We ran mBEEF on ScIn3 (I4/mmm) and found that its near-Fermi-level density of states (DOS, window half-width ≈ 0.2 eV) is 0.520 states/eV per atom and its mean Fermi speed is 7.335 10⁵ m/s.
When BeZnSe2 (Pmn21) is calculated with PET-MAD-S 1.6 (machine-learned potential), the volume per atom is 20 Å³ per atom.
We ran SevenNet-0 (machine-learned potential) on Rh<sub>4</sub>Cr (I4/m) (-0.5% uniaxial strain along [100]) (remark: without LO-TO splitting) and found that its maximum zone-center phonon frequency (no LO-TO splitting) is 203 cm⁻¹.
We ran DFT-LDA on MoP<sub>2</sub> (C2/m) (remark: doubtful: it includes the strain energy of another functional's geometry) and found that its formation energy per atom is -0.6 eV atom⁻¹.
When Ga<sub>2</sub>ScZr<sub>6</sub>P<sub>3</sub> (C2/m) is calculated with r2SCAN meta-GGA, the calculated band-gap energy is 0.0 eV.
When RhZn<sub>7</sub> (Fm-3m) is calculated with HSE06 hybrid DFT, the calculated band-gap energy is 0.0 eV.
We ran DFT (PBEsol) on Zn<sub>2</sub>FeY<sub>3</sub> (P4/mmm) and found that its formation energy per atom is -0.2 eV atom⁻¹.
When Ta<sub>2</sub>Hf<sub>2</sub>CN<sub>3</sub> (Pmmm) is calculated with PET-MAD-S 1.6 (machine-learned potential), the bulk elastic modulus is 245 GPa.
When Sr<sub>2</sub>Se<sub>3</sub> (I4<sub>1</sub>md) is calculated with HSE06 hybrid DFT, the m<sub>e</sub>* is 0.39 m0.
We ran r2SCAN meta-GGA on ZnY<sub>3</sub>Mg<sub>2</sub> (P-3m1) and found that its phonon-limited basal-plane resistivity at room temperature is 51.07 μΩ-cm, its c-axis ρ<sub>e</sub>-ph at room temperature is 55.19 μΩ-cm, its total EPC strength λ is 0.513 and its electron mean free path at room temperature is 2.939 nm.
We ran r²SCAN+D3(BJ) on laitakarite (Bi<sub>4</sub>Se<sub>3</sub>) (+1% biaxial strain in the (0001) plane) and found that its wavenumber of the lowest-lying optical phonon at the Brillouin zone centre (negative if imaginary) is 23.49 cm⁻¹.
When Au<sub>2</sub>AgTa<sub>3</sub> (C2/m) is calculated with PET-OMat-S (machine-learned potential), the formation energy per atom is 0.1 eV atom⁻¹.